First-principles data

Ba$_{3}$Al$_{2}$Ge$_{2}$ in Immm, No. 71 was studied in r2SCAN, where its B$_{0}$ equals 36 GPa. DyNiZn in P$\bar{6}$2m, No. 189 was studied in r2SCAN, where its ρ$_{calc}$ equals 9.14 g/cc, its signed distance to the hull of all other phases (positive above) equals 1 meV atom⁻¹ and its density of states at the Fermi energy equals 0.70 per eV per atom. Sc$_{4}$TiCo$_{5}$ in P4/mmm, No. 123 was studied in PBEsol+DMFT at 600 K with a fixed double counting, paramagnetic, where its DMFT bandgap E$_{g}$ in the PM phase equals 0.0 eV, its DMFT mass enhancement 1/Z equals 1.55, its linear specific-heat coefficient γ (DMFT, per f.u.) equals 27.4 mJ/(mol K²), its largest instantaneous local magnetic moment along one axis from DMFT equals 1.61 Bohr magnetons and its local magnetic moment at long times in dynamical mean-field theory equals 0.33 Bohr magnetons. CsCaBi in P4/nmm was studied in r2SCAN, where its atomic volume equals 45.6 Å³/atom.